formula & space group & system & method & remark & result \\
\hline
transition state in the aqueous cleavage of the Ge-Si bond of GeHF2-SiH3 (a cluster model of SiGe) by HF & - & 3 further explicit waters, etchant at 1 mol/L, direct path with no adduct; at this point: Ge-F forms, Ge-Si breaks and 3 H transfers & ωB97M-V/SMD//B3LYP-D4 & - & Ge-Si WBO (bond to leaving group) 0.42; IAO atomic charge at the Ge centre 1.37 e; q_IAO(leaving Si) 0.55 e; forming-bond Ge–F Wiberg index 0.46 \\
amorphous HfO2 with 6.7 OH per nm² & - & reaction O-H* + HfCl4 → O-HfCl3* + HCl at a full inhibitor layer of methanesulfonic acid (bound by MeSO3H + OH* → CH3SO3* + H2O; 4.2 per nm²), less one molecule per cell,, 1.19 nm² cell, gas at 10 Pa & transition-state theory on rev-vdW-DF2//r2SCAN+rVV10 & not checked against measurements; one patch of a glass that a learned potential made; the reference layer relaxed to a lower form; with estimated vibrations & Arrhenius activation energy Ea with the adsorbed state as initial state, T = 250 °C 0.70 eV; lg(k/s⁻¹) for the reaction starting from the adsorbed state, 250 °C 6.3; log10 of the reactive uptake coefficient at 250 °C -2.5 \\
clean (110) surface of NiAl & - & Cr atom (in C5CrO5; bonded to 5 C and O) of reacted Cr(CO)6 (split into C5CrO5 (on Al and Ni) and CO (on Ni)), at a coverage of 1.08/nm² & PBEsol ΔSCF on r2SCAN+rVV10 geometries & not checked against measurements; other products may be lower; less sure for a transition metal in a compound & Cr 2p3/2 chemical shift from chromium bonded to 6 C in the free Cr(CO)6 molecule, vacuum-referenced by adding the adsorbate-free surface's work function -2.71 eV \\
interstitial F in non-crystalline InGaZnO4 & - & fluoride site at q = -1, bond lengths F–Ga 1.99 Å and F–Zn 2.32 Å, EF at the CBM, referenced to ½F2 & DFT (r2SCAN) & a learned potential made the glass; not checked against measurements; one site in one model & energy of formation for charge state -1 -3.28 eV \\
CaCdGe & P-62m & r2SCAN structure & DFT (PBEsol) & - & Sharvin conductance per unit area through the (0001) plane 0.0760 ×10¹⁵ S/m²; Sharvin conductance per unit area through the (10-10) plane 0.0656 ×10¹⁵ S/m²; Sharvin conductance per unit area through the (11-20) plane 0.0657 ×10¹⁵ S/m²; Sharvin conductance per unit area through the (10-11) plane 0.0757 ×10¹⁵ S/m² \\
the reaction Mo((CH3)3CN)* → Mo(CH3C(CH2)(CH3)N)* + H* on Si-terminated tetragonal MoSi2(112) & - & - & rev-vdW-DF2 & the barrier may be too low, as DFT didn't follow the whole path & d(C–H) at the transition state for the bond being cleaved 1.78 Å; transition-state imaginary-mode wavenumber with immobile slab atoms, sign dropped 641 cm-1; net Bader charge on the adsorbate in the activated complex -0.78 e; zero-point energy contribution to the forward activation barrier -0.17 eV \\
amorphous Ga-Zn oxide (Ga:Zn = 1:2) & - & Ga atom (neighbours O at 1.87, 1.92 and 2.02 Å; H at 1.55 Å; nearest metal Zn at 2.82 Å; 1.55 Å from the defect) at an O vacancy holding one H (charge +1; as H on metal; the missing O was bonded to 2 Ga and 1 Zn; nearest metals Ga at 1.7 Å, Zn at 2.9 Å, Ga at 3.0 Å, Zn at 3.4 Å and Zn at 3.4 Å) & LAK on r2SCAN geometries & such values missed their lab check; a learned potential made the glass & ⁷¹Ga quadrupolar coupling constant C_Q -35.1 MHz; quadrupolar asymmetry parameter ηQ 0.65 \\
the gas-phase ion-pair formation e⁻ + TiCl(NH2) → TiCl⁺ + NH2⁻ + e⁻ & - & - & CCSD(T)//ωB97X-D3(BJ) & not checked against measurements & thermodynamic threshold energy at 0 K 10.48 eV \\
HCO adsorbed on Mo(110) already carrying 10.7 O adatoms per square nanometre & - & supercell area of 1.12 nm² & optB88-vdW//rev-vdW-DF2 & the same calculation in rev-vdW-DF2 missed its lab check on clean surfaces; the layer has a lower arrangement that the search missed & ΔEf (vs. CH4(g), H2O(g), H2(g)) 0.67 eV; E_ads − E_ads(clean surface), positive if weaker 0.51 eV \\
HfSiO4 & I41/amd & Al on Si's site, charge +1, spin 1, about C2 symmetry, nucleus: O with 1 Si at 1.63 Å and 2 Hf at 2.11 to 2.32 Å, 2.79 Å from the atom with the most spin, mean of 2 alike & hybrid DFT (HSE06) & a lower, rearranged state exists & isotropic hyperfine interaction with the oxygen-17 nucleus -2.58 MHz; ¹⁷O dipolar hyperfine coupling T (A∥ = a_iso + 2T) -3.13 MHz; ¹⁷O quadrupole coupling constant 2.99 MHz; electric field gradient asymmetry parameter 0.85; spin density integrated over the atom's Voronoi cell 0.033 electrons; s-projected spin magnetization within the atom's PAW sphere 0.001 electrons \\
isolated neutral B–Ar atom pair & - & lowest electronic state found, head-on collision, vs. center-of-mass energy & scalar-relativistic PBE0 & not checked against measurements & minimum internuclear distance at a collision energy of 1 eV 1.924 Å; minimum internuclear distance at a collision energy of 3 eV 1.561 Å; minimum internuclear distance at a collision energy of 10 eV 1.237 Å; minimum internuclear distance at a collision energy of 30 eV 0.992 Å; minimum internuclear distance at a collision energy of 100 eV 0.731 Å; minimum internuclear distance at a collision energy of 300 eV 0.4824 Å \\
an O vacancy near the interface of SiO2 on Si0.5Ge0.5(001) strained to Si & - & 0.9 Å into the Si0.5Ge0.5 from interface 1, total charge 0, reaction: Si-Si + H2 → Si-H + H-Si & RPBE & one path at one site in one model; the reactants have a lower arrangement; not checked against measurements & formation energy of the initial state from the neutral site and gas-phase H2 0.48 eV \\
gas-phase dissociative electron attachment e⁻ + ZrMe → Zr⁻ + CH3 & - & - & PBE0-D3(BJ)//ωB97X-D3(BJ) & not checked against measurements; a ground state's spin is unsure; an atom's spin-orbit lowering may be too small & thermodynamic threshold energy at 0 K 2.14 eV \\
β-Si3N4 & P63/m & C on Si's site next to interstitial H, net spin 1 μB at charge -2 and 0 μB at charge -3, in a metastable form at charge -3 & DFT (r2SCAN) & it has rearranged away from the named sites; one charge is never the lowest (negative U); such energies were too low in their lab check & vertical photoionization energy for electron emission from charge state -3 2.98 eV; classical (Franck-Condon) emission energy for radiative hole capture at charge -3 2.01 eV \\
gas-phase dissociative ionization e⁻ + Cu(acac)(NH3) → Cu(NH3) + acac⁺ (rearranged) + 2 e⁻ & - & acac: acetylacetonato & B2GP-PLYP-D3(BJ)//ωB97X-D3(BJ) & not checked against measurements & thermodynamic threshold energy at 0 K 12.55 eV \\
3C-SiC & F-43m & interstitial H, 3C polytype, charge 0, spin 1/2, about Cs symmetry, nucleus: C with 4 Si at 1.89 Å, 6.11 Å from the atom with the most spin, mean of 3 alike & r2SCAN on HSE06 geometries & this charge is never the stable one; the cell is far too small for this state & spin density integrated over the atom's Voronoi cell 0.002 electrons \\
clean (110) surface of tungsten & - & reaction HfCp2Cl2 → HfC10H8Cl* + H* + H* + Cl* (in which further bonds part too; HfCp2Cl2 = dichlorobis(cyclopentadienyl)hafnium), surface cell area 1.13 nm² & r2SCAN+rVV10 & this method missed its lab check on barriers; other bonds change too; the saddle covers only part of the step; the saddle may be that of another motion & ETS − E(separated reactants) -2.33 eV; largest step barrier relative to a minimum on the path 2.47 eV \\
the gas-phase reaction Zr(MeCp)2Me(OMe) → Zr(MeCp)Me(OMe) + MeCp & - & - & a collision-limit estimate on ωB97M-V//PBE0-D3(BJ) & not checked against measurements & upper limit of log10 k∞ (k∞ in s⁻¹) at 200 °C -20.5; upper limit of log10 k∞ (k∞ in s⁻¹) at 300 °C -13.2; upper limit of log10 k∞ (k∞ in s⁻¹) at 400 °C -8.0 \\
amorphous SiO2 with 4.1 OH per 100 Å² of surface & - & RuO4 adsorbed on a full inhibitor layer of methanesulfonic acid (bound by MeSO3H + OH* → CH3SO3* + H2O; 3.4 per nm²), less one molecule per cell,, surface cell area 1.45 nm² & r2SCAN+rVV10 & not checked against measurements; one patch of a glass that a learned potential made; the slab has a lower form & E_ads of the molecule (negative = bound) -0.61 eV \\
the gas-phase reaction Al(CH3)3 + Si(NH2)(OSiH3)3 → Al(NHSi(OSiH3)3)(CH3)2 + CH4 & - & second reactant: a molecular model of an amino group on oxide; surface modeled: silicon oxynitride & ωB97X-D3(BJ) & the new group bends back onto the metal, which a surface may not allow & Al–N internuclear separation for the new bond in the first-listed product 1.81 Å; MBO(Al–N) for the new bond in the first product 1.01; q_Hirshfeld(Al) in product 1 0.53 e \\
a-In–Ga–Zn–O with cation ratio In:Ga:Zn = 10:1:1 & - & O atom (of a hydroxyl; neighbours In at 2.13 Å (which has 6 O), In at 2.25 Å (6 O), In at 2.34 Å (6 O); H at 1.008 Å; 1.01 Å from the defect) at interstitial H (charge +1; as a hydroxyl; nearest metals Zn at 2.2 Å, In at 2.6 Å, In at 2.7 Å, In at 2.8 Å and In at 2.9 Å), spectral broadening 1 eV, measured ZnO peak used as the energy calibration standard & LAK with a full core hole on r2SCAN geometries & not checked against measurements; a learned potential made the glass & absolute height of the 1st of 2 peaks in the oxygen K-edge absorption spectrum 0.84 Mb; X-ray absorption cross-section σ at the 2nd of 2 O K-edge peaks 1.13 Mb \\
OH-terminated a-WO3 (4.1 OH/nm²) as a model for tungsten native oxide & - & reaction [C4H9S]* + MoCl5 → Cl* + [C4H9S]MoCl4 at a full inhibitor layer of butanethiol (bound by BuSH + OH* → C4H9S* + H2O; 4.1 per nm²), surface cell area 1.46 nm² & optB88-vdW//r2SCAN+rVV10 & not checked against measurements; one patch of a glass that a learned potential made; other bonds change too & overall reaction energy, separated reactants to separated products 0.86 eV \\
isolated neutral Ca–Pb atom pair & - & lowest-energy state found, classical scattering from the repulsive branch, Ca incident on Pb at rest, as a function of laboratory energy & scalar-relativistic r2SCAN & not checked against measurements & Sn at 119 eV 163 eV Å²; Sn at 358 eV 295 eV Å²; Sn at 1193 eV 524 eV Å²; Sn at 3580 eV 817 eV Å² \\
LaF3 surface with (0001) orientation & - & reaction LaH2* + F* + SiH4(g) → LaH3* + SiH3F(g) at a top La atom (originally bonded to 9 F), 1.33 nm² supercell & ωB97M-V//r2SCAN+rVV10 & not checked against measurements & reaction energy ΔE for taking up the ligand 1.24 eV \\
amorphous Ga-Zn oxide (Ga:Zn = 5:1) & - & Ga atom (bonded to 5 O at 1.88 to 1.99 Å), defect-free, quenched sample 1 & LAK on r2SCAN geometries & such values missed their lab check; a learned potential made the glass & ⁷¹Ga quadrupolar coupling constant C_Q 12.0 MHz \\
germanium-doped InP (F-43m) with a dopant concentration of 6.1×10²⁰ atoms/cm³ (3.12% of the phosphorus replaced) & - & periodic dopant array, charge state q = 0, cell fixed to the undoped r2SCAN+rVV10 lattice, no SOC & LAK on r2SCAN geometries & the same calculation in HSE06 missed its lab check & absorption-edge blueshift 0.143 eV \\
Pd3Pb2As & Cmc21 & r2SCAN structure, axes c < b < a & r2SCAN + Boltzmann transport with a constant mean free path & this method missed its lab check & ordinary Hall effect (OHE) coefficient in a weak a-axis magnetic field at 295 K (negative for electrons) -4.78 ×10⁻¹⁰ m³/C; ordinary Hall coefficient R0 at 295 K in a weak field parallel to b (negative for electron-like carriers) -3.66 ×10⁻¹⁰ m³/C; low-field ordinary RH (295 K, H ∥ c) -2.13 ×10⁻¹⁰ m³/C; ordinary ⟨RH⟩ (295 K, B → 0, orientation average) -3.52 ×10⁻¹⁰ m³/C \\
polar orthorhombic (Pca21) Hf0.5Zr0.5O2 with Be on 3.12% of the cation sites and compensating vacancies on 1.56% of the O sites & - & (111) film at +2% biaxial strain, one quasi-random Zr16Hf15BeO63 cell, single domain, axis 1 the long one and 3 along the polarization as counted from fluorite & DFT (PBEsol) & not checked against measurements & elastic tensor component C11 277 GPa; elastic tensor component C22 360 GPa; elastic tensor component C33 354 GPa; elastic tensor component C23 112 GPa; elastic tensor component C13 80 GPa; elastic tensor component C12 106 GPa \\
Al-substituted wurtzite Zn0.67Mg0.33O (cation-site fraction 8.33%) with compensating cation vacancies (cation-site fraction 4.17%) & - & cell and ions relaxed to zero stress, one Zn26Mg16Al4O48 SQS cell, single ferroelectric domain & r2SCAN+rVV10 & this method missed its lab check & piezoelectric modulus d33 26.1 pm/V; piezoelectric modulus d31 -10.5 pm/V; piezoelectric modulus d15 -10.9 pm/V; d33,f (clamped film, along c) 11.85 pm/V \\
HfO2 in the antipolar Pbca structure, dual-substituted on the cation sublattice with 6.25% Lu and 6.25% Ta & - & fully relaxed, single Hf28Lu2Ta2O64 SQS & DFT (r2SCAN) & not checked against measurements & relative energy with respect to the ferroelectric Pca2_1 phase -15.5 meV per formula unit \\
CrB-type niobium monoboride & - & single-crystalline, (101) top surface, in-plane current with I ⟂ [10-1], specularity parameter p = 0 at all surfaces & r2SCAN + a Boltzmann size-effect model & not checked against measurements; its bulk resistivity comes from a calculation that missed its lab check & electrical resistivity at T = 295 K for a square cross-section interconnect line with 5 nm width 32.0 uOhm cm; electrical resistivity at T = 295 K for a square cross-section interconnect line with 10 nm width 20.5 uOhm cm; electrical resistivity at T = 295 K for a square cross-section interconnect line with 20 nm width 14.5 uOhm cm \\
cluster of 5 Ir atoms on Si(111) with each top Si atom bonded to one CH3 & - & - & r2SCAN+rVV10 & this method missed its lab check; reactions weren't searched for, so a lower one may exist & energy difference E(surface bonds broken) − E(lowest intact form) -1.91 eV \\